formula & space group & functional & remark & mean electron effective mass [m_e] \\
\hline
In$_2$Al$_3$AsP$_4$ & R3m, No. 160 & HISS & - & 0.34 \\
TlNaCdSnS4 & I-4 & MS0 & - & 0.65 \\
strontium hexafluoroplumbate (SrPbF$_6$) & Fm-3m, No. 225 & HLE17 & - & 1.32 \\
Tl$_2$HfBr$_2$I$_4$ & C2/m, No. 12 & DFT (PBEsol) & - & 0.95 \\
Ga2Al2P3Sb & Cm & DFT (PBEsol) & doubtful & 0.17 \\
Al$_2$GeS & I-42d, No. 122 & DFT (PBEsol) & - & 0.31 \\
KGaSi & P-6m2 & DFT (r2SCAN) & doubtful & 0.50 \\
RbLi2CuS2 & No. 139 & v2-sregTM & doubtful & 0.46 \\
InGa$_4$As$_4$Sb & Imm2, No. 44 & DFT (r2SCAN) & - & 0.03 \\
CdSiTeO$_6$ & P312, No. 149 & DFT (PBEsol) & - & 0.30 \\
Rb$_2$Au$_2$Se$_3$S & Amm2, No. 38 & DFT (PBEsol) & - & 0.64 \\
Hg$_4$MgS$_4$Te & Imm2, No. 44 & HISS & - & 0.10 \\